Simulation summary

Task: estimate the r2SCAN meta-GGA result for interstitial F at the 52.2° Σ75 asymmetric GB in bcc Mo with (3 -4 0)/(2 -11 10) planes (site ranked 3 of 129 by stability with a machine-learned interatomic potential (1 = most stable), 0.67 solute atoms/nm²).
Answer: nearest-neighbour F–Mo spacing (minimum) 2.14 Å, Q$_{Bader}$ of solute F -0.81 e and fluorine solute atomic volume from Voronoi tessellation 13.7 Å3